{"compound": "Ti₂VAl", "space_group": "No. 123", "method": "r2SCAN", "remark": "metallic, and in good metals electrons carry most of the heat", "ratio of bulk modulus to shear modulus": 2.49, "v_l [km/s]": 6.53, "transverse wave speed c_T [km/s]": 3.34, "average speed of sound [km/s]": 3.74, "Debye temp. [K]": 443, "minimum lattice thermal conductivity [W/m-K]": 1.2}